Calculated properties

We ran PW6B95-D3(BJ)//ωB97X-D3(BJ) on the entrance-channel complex of the gas-phase CoCl2 + Zn(C2H5)2 → Co(C2H5)Cl + Zn(C2H5)Cl exchange reaction (quartet) (remark: not checked against measurements) and found that its enthalpy at 298 K relative to the separated reactants is -42.2 kJ/mol.
When the etch reaction ZnCl2(s) + HI(g) → ZnClI(g) + HCl(g) of bulk ZnCl2 (space group Pna21) is calculated with rev-vdW-DF2//r²SCAN+rVV10 (remark: only r2SCAN+rVV10 has a lab check's verdict), the overall reaction energy per atom removed is 1.06 eV.
When gaseous Ge(NH2)(dmamp) (name: amido(1-dimethylamino-2-methyl-2-propoxo)germanium) is calculated with ωB97X-D3(BJ), the zero-point energy is 6.198 eV.
When Mg on Ti's site in anatase TiO2 (space group I41/amd) (net spin 1 μB at charge +1 and 0 μB at charge 0) is calculated with r2SCAN (remark: the same atoms are lower as another defect; from an extrapolated curve; such barriers missed their lab check, and real ones can be far lower), the Marcus capture barrier (electron capture at charge +1) is 0.49 eV.
We ran rev-vdW-DF2 on a layer of atomic H on the Si-terminated PtSi(011) surface (axes b < a < c, 10.1 H atoms/nm²) (remark: this method missed its lab check on pure metals; metastable, as a structure with two adatoms bonded lies lower) and found that its mean adsorption energy per H atom (H taken from gaseous ½ H2, negative if exothermic) is -0.29 eV.
When the solvated second intermediate (INT2) in OH⁻ cleavage of the Si-Si bond of cluster SiH(SiH3)2-SiH3 (Si model) in aqueous solution (6 further explicit waters, etchant at 1 mol/L, associative path; at this point: with the bond broken and a new group on the center) is calculated with B3LYP-D4/C-PCM, the Si-Si distance (bond to the leaving group) is 4.182 Å, the Si-O distance (new bond) is 1.670 Å and the angle between the new bond and the bond to the leaving group is 43 degrees.
When a single In adatom at an A step (with a square microfacet) of Rh(111) is calculated with PBEsol (remark: the same calculation in r2SCAN+rVV10 missed its lab check on metal adatoms), the adsorption energy at the step's foot, from the free atom (negative if bound) is -4.716 eV.
We ran ωB97M-V//r²SCAN+rVV10 on the ligand transfer F* + B(OCH3)3 → OCH3* + BF(OCH3)2, which hands OCH3 to a top La atom (originally bonded to 9 F) on LaF3 surface with (0001) orientation (1.33 nm² cell) (remark: not checked against measurements; other bonds change too) and found that its reaction energy (from the separated reactants to the separated products) is 0.42 eV and its desorption energy of the gaseous product is 1.23 eV.
We ran PBEsol (partly with r²SCAN force constants) + T-matrix and Boltzmann transport on the Se_O defect in rutile SnO2 (neutral, Se relaxed off the site, 1e20 defects/cm³) (remark: the same calculation in r2SCAN missed its lab check) and found that its mean phonon-defect scattering rate from the mass change alone (1.5 THz) is 0.32 ns⁻¹, its mean phonon-defect scattering rate from the mass change alone (2 THz) is 1.4 ns⁻¹, its mean phonon-defect scattering rate from the mass change alone (3 THz) is 18 ns⁻¹, its mean phonon-defect scattering rate from the mass change alone (4 THz) is 16 ns⁻¹, its mean phonon-defect scattering rate from the mass change alone (6 THz) is 14 ns⁻¹ and its mean phonon-defect scattering rate from the mass change alone (8 THz) is 35 ns⁻¹.
We ran HSE06 on r²SCAN geometries on an In atom (bonded to 5 O at 2.07 to 2.17 Å) in amorphous InZnO_x (In/Zn = 1/2) (defect-free, quenched sample 3) (remark: such values missed their lab check, which had only other elements; a learned potential made the glass) and found that its quadrupole coupling C_Q of ¹¹⁵In is 126 MHz.
When the Nb_Mg defect in orthorhombic ordered Mg0.5Zn0.5O (space group Pmc2_1) (an ordered alloy) is calculated with G0W0 from r²SCAN + r²SCAN relaxation energies (remark: less sure for a partly filled d or f shell; an unsure finite-size correction; the host's gap may be too narrow; a doubtful quasiparticle; not converged with the cell's size; not checked against measurements), the transition level above valence band (+3/+2) is 3.17 eV.
When wurtzite ZnO with Na on 16.7% of the cation sites and Y on 16.7% of the cation sites (stress-free, one quasi-random Zn32Na8Y8O48 cell) is calculated with HSE06 (remark: not checked against measurements; functionals disagree widely), the electromechanical coupling kt² is 28.3 %.
We ran r2SCAN on Cr on Zr's site at the coherent twin boundary through the cations on (111) in ZrN (space group Fm-3m) and found that its magnetic moment of Cr (on the site nearest the fault plane) is 2.86 μB and its magnetic moment of Cr (far from the fault) is 2.58 μB.
We ran r²SCAN on HSE06 geometries on N on O's site next to Si on Hf's site in HfO2 (space group Pca21) (charge 0, spin 1/2, on the O site with 3 Hf at a mean 2.10 Å, about C1 symmetry, nucleus: Hf with 6 O at 2.10 to 2.22 Å and 1 N at 2.24 Å, 2.24 Å from the atom with the most spin) (remark: this charge is never the stable one; the electron may be partly the host's own) and found that its net spin on the atom (in its Voronoi cell) is -0.005 electrons.
When an O atom (bonded to 3 Al at 1.81 to 1.95 Å; 2.6 Å from the defect's centre; 3.1 Å into the amorphous Al2O3 from the interface at the Ga face (0001) of GaN) at an O vacancy (charge 0; 1.1 Å into the amorphous Al2O3 from the interface at the Ga face (0001) of GaN) in a stack of Al2O3-covered GaN(0001) is calculated with PBEsol ΔSCF on HSE06 geometries (remark: atoms' shifts narrowly missed their lab check; one small model of the interface; the glass has partly ordered), the core-level O 1s binding-energy shift (relative to the mean line inside the amorphous Al2O3 without the defect) is -0.43 eV, the initial-state part of the O 1s shift (relative to the mean line inside the amorphous Al2O3 without the defect) is -0.01 eV and the final-state (screening) part of the O 1s shift (relative to the mean line inside the amorphous Al2O3 without the defect) is -0.42 eV.
When an H atom (neighbours Ga at 1.56 Å (which has 3 O), Ga at 2.17 Å (5 O); nearest O at 2.47 and 2.60 Å) at an O vacancy holding one H (charge 0; as H on metal; the missing O was bonded to 4 Ga; nearest metals Ga at 1.7 Å, Ga at 2.2 Å, Ga at 2.2 Å, Ga at 2.3 Å and Ga at 3.4 Å) in non-crystalline Ga2O3 is calculated with HSE06 on r²SCAN geometries (remark: not checked against measurements; a learned potential made the glass; this form is never the stable one in HSE06), the isotropic ¹H hyperfine coupling is 34.6 MHz, the principal ¹H hyperfine value (smallest in size) is 27.5 MHz, the principal ¹H hyperfine value (middle in size) is 28.4 MHz and the principal ¹H hyperfine value (largest in size) is 48.0 MHz.
We ran HSE06 ΔSCF on r²SCAN geometries on the Pt_i defect in GaAs (charge 0, atom: Ga with 4 As at 2.41 to 2.64 Å and 1 Pt at 2.46 Å, 2.5 Å from the defect) (remark: such values missed their lab check, which had only other elements; one k-point can split like atoms by about 0.3 eV) and found that its core-level Ga 2p binding-energy shift (relative to the perfect crystal) is -0.12 eV.
We ran HSE06 on r²SCAN geometries on the metal atom (of those within 4 Å) whose 1s level changes most at an O vacancy (charge +2) in amorphous In-Ga-Zn-O (In:Ga:Zn = 1:3:2) (remark: such values missed their lab check; a learned potential made the glass; some sites include a lasting rearrangement of the glass) and found that its size of the quadrupole coupling C_Q of ⁶⁷Zn (mean over 13 sites where that is Zn) is 37.5 MHz, its size of the quadrupole coupling C_Q of ⁶⁷Zn (lowest of 13 sites where that is Zn) is 8.9 MHz, its size of the quadrupole coupling C_Q of ⁶⁷Zn (highest of 13 sites where that is Zn) is 56.5 MHz, its scatter (1σ) of the size of the quadrupole coupling C_Q of ⁶⁷Zn (over 13 sites where that is Zn) is 16.0 MHz, its size of the quadrupole coupling C_Q of ⁶⁷Zn (mean over the 4 sites where it's bonded to 3 O) is 52.6 MHz and its size of the quadrupole coupling C_Q of ⁶⁷Zn (mean over the 7 sites where it's bonded to 4 O) is 29.1 MHz.
When a C atom (bonded to H and 2 C) of intact adsorbed hexafluoroacetylacetone (enol) on bare Ge(100) in the p(2×2) buckled-dimer reconstruction (coverage 0.78 per nm²) is calculated with PBEsol ΔSCF on r²SCAN+rVV10 geometries (remark: its lab check passed, but had no case like this), the core-level C 1s binding energy (from the vacuum level of the adsorbate-free surface, calibrated to one measured line) is 289.31 eV.
We ran LAK ΔSCF on r²SCAN geometries on an In atom (with a share of the trapped electrons; neighbours O at 2.09, 2.23, 2.28 and 2.32 Å; nearest metal Zn at 3.12 Å; 2.8 Å from the defect) at interstitial H (charge -1; as a hydroxyl; nearest metals In at 2.4 Å, In at 2.6 Å, Zn at 2.7 Å, Zn at 2.7 Å and In at 2.8 Å) in amorphous InZnO_x (In/Zn = 2/1) (remark: not checked against measurements; a learned potential made the glass; it may ionize in a larger cell; metals trap two of the electrons, and in HSE06 such forms are almost never as stable as charge +1; without the cell's charged background, about 0.2 eV higher per unit of positive charge) and found that its core-level In 3d binding-energy shift (relative to its element's mean in the defect-free film) is -1.09 eV.
We ran r2SCAN on a Ga atom (bonded to 4 O; 2.44 Å from the defect) at an O vacancy holding two H (charge +2; as one H on metal and a hydroxyl; the missing O was bonded to 2 Ga and 1 Zn; nearest metals Ga at 1.8 Å, Ga at 1.9 Å, Zn at 3.2 Å, Ga at 3.4 Å and Ga at 3.5 Å) in amorphous GaZnO_x (Ga/Zn = 2/1) (remark: such values missed their lab check; a learned potential made the glass) and found that its quadrupole coupling C_Q of ⁷¹Ga is 13.9 MHz and its field-gradient asymmetry η is 0.38.
When the reaction Mo(PhMe)2* → Mo(cyclo[C(CH2)CHCHCHCHCH])(PhMe)* + H* on Mo(110) is calculated with harmonic transition-state theory on optB88-vdW//rev-vdW-DF2 (remark: the same calculation in rev-vdW-DF2 missed its lab check on barriers; an adsorbate's ring lies on the surface, and has nearly left its metal), the log10 of the backward rate constant in s⁻¹ (300 °C, per site at unit coverages) is -18.6.
When the ligand transfer O* + NbCl5 → O-NbCl4* + Cl*, which hands Cl to a top Al atom (originally bonded to 3 O) on bare amorphous Al2O3 surface (1.11 nm² cell) is calculated with transition-state theory on ωB97M-V//r²SCAN+rVV10 (remark: not checked against measurements; a higher saddle may lie on the way; a ligand has nearly transferred in the adsorbed state; one patch of a glass that a learned potential made), the log10 of the rate constant of crossing the barrier in s⁻¹ (from the adsorbed state, 150 °C) is 2.9, the log10 of the rate constant of crossing the barrier in s⁻¹ (from the adsorbed state, 250 °C) is 4.7 and the log10 of the rate constant of crossing the barrier in s⁻¹ (from the adsorbed state, 350 °C) is 5.9.
We ran r²SCAN with half a core hole on an O atom (neighbours Ga at 1.82 Å (which has 4 O), Ga at 1.87 Å (4 O), Zn at 2.26 Å (5 O)) in amorphous GaZnO_x (Ga/Zn = 5/1) (defect-free, quenched sample 4, rearranged to a lower form, 1 eV broadening, energy scale calibrated to ZnO's measured peak) (remark: not checked against measurements; a learned potential made the glass) and found that its peak cross-section of the O K-edge absorption (1st of 3 peaks) is 1.29 Mb, its peak cross-section of the O K-edge absorption (2nd of 3 peaks) is 1.06 Mb and its peak cross-section of the O K-edge absorption (3rd of 3 peaks) is 0.46 Mb.
We ran HSE06 on r²SCAN geometries on the recoil ejection of F from the surface of (110)-oriented Si slab terminated with one H per top atom and then given 9.6 F-for-H substitutions per nm² (kick along the outward normal to the F atom, which has 1 F-Si bond to the surface and lies 0.05 Å below the highest atom, 1.25 nm² cell at 0 K) (remark: the same calculation in r2SCAN missed its lab check on differences between elements' cohesive energies) and found that its frozen-atom removal energy (to take neutral F far away with every atom frozen) is 5.52 eV.
We ran LAK on r²SCAN geometries on an O atom (bonded to 2 In and 2 Zn; 2.84 Å from the defect) at interstitial H (charge +1; as a hydroxyl; nearest metals Zn at 2.3 Å, In at 2.4 Å, Ga at 2.6 Å, In at 2.6 Å and Ga at 2.8 Å) in amorphous In-Ga-Zn-O (In:Ga:Zn = 1:2:1) (remark: such values missed their lab check; a learned potential made the glass) and found that its quadrupole coupling C_Q of ¹⁷O is -2.00 MHz.
When P at the coincidence-site interface formed by Cu(111) and wurtzite-type AlN(0001) with Al termination (substituting on the most compressed Cu site, one solute atom per 0.72 nm², matched at 13:9 surface cells, rotated by 13.9°, AlN strained by -2.2% and -2.2%) is calculated with r2SCAN (remark: not checked against measurements; an idealized interface, with no sites tried inside the AlN), the segregation energy from a substitutional site in bulk Cu (negative if bound) is -0.04 eV.
When the Zn_In defect in c-In2O3 (C2-symmetric In site, neutral, 1 unpaired electron, 1e20 defects/cm³) is calculated with HSE06 (partly with r²SCAN force constants) + T-matrix and Boltzmann transport (remark: the same calculation in r2SCAN missed its lab check; leaves out scattering by the defect's spin or reorientation; the change in the bonds probably reaches beyond the atoms calculated), the reduction of the lattice thermal conductivity at 300 K is 19 % and the added thermal resistivity at 300 K is 18 m K/kW.
When the reaction Mo(N(CH3)2)4* → Mo(CH3NCH2)(N(CH3)2)3* + H* on Si-terminated tetragonal MoSi2(112) precovered with 6.1 Cl per nm² (1.65 nm² cell) is calculated with rev-vdW-DF2 (remark: this method missed its lab check on clean surfaces' barriers; the surface itself rearranges; the layer rearranges into a higher form than its reference, and a lower one may exist; the search may have missed a lower arrangement of the layer; may include a further rebuilding of the surface; any barrier to entering the layer is left out), the energy of the transition state relative to the gas-phase reactant is -0.66 eV.
We ran rev-vdW-DF2 on the Rh_Si defect 3.0 Å beneath the Co/Si-terminated (100) surface of CoSi (remark: this method missed its lab check on pure metals) and found that its segregation energy (from the like site 4.4 Å deep, negative if this site is favored) is -0.07 eV.
We ran binary-encounter-Bethe (BEB) theory on G0W0 levels//ωB97X-D3(BJ) on gaseous PbH2 (name: lead dihydride) (remark: not checked against measurements; too low, as an outer core shell is left out) and found that its total electron-impact ionization cross section at 10 eV is 0.283 Å², its total electron-impact ionization cross section at 12 eV is 1.17 Å², its total electron-impact ionization cross section at 15 eV is 2.40 Å², its total electron-impact ionization cross section at 20 eV is 3.93 Å², its total electron-impact ionization cross section at 30 eV is 5.49 Å² and its total electron-impact ionization cross section at 50 eV is 6.02 Å².
When the reaction ZrI* + H* → Zr* + HI* on Al-terminated D023-ZrAl3(110) is calculated with rev-vdW-DF2 (remark: this method missed its lab check; no saddle was found on the path), the energy of the proposed path's top above the separately adsorbed reactants is 2.55 eV.